First-principles data

Formula & Theory & Remark & Energy at the top of the permeation barrier, measured from the gas-phase level [eV] & Adsorption energy at the physisorption minimum (negative for binding) [eV] & Diffusion barrier through the sheet, starting from the physisorption site [eV] \\
\hline
single CO molecule on a suspended graphene membrane with one hydrogen-passivated pore (ten atoms of two fused rings removed, 8 edge sites, one H per site) & r2SCAN+rVV10 & r2SCAN+rVV10 missed its lab check on the few such cases measured & 0.205 & -0.145 & 0.35 \\